Calculated properties

With r²SCAN, we obtain for Mn5Si3 (space group I4/mcm) a Mn 3d contribution to N(E_F) in states per eV per Mn atom of 0.63 and a Si 3p contribution to N(E_F) in states per eV per Si atom of 0.16.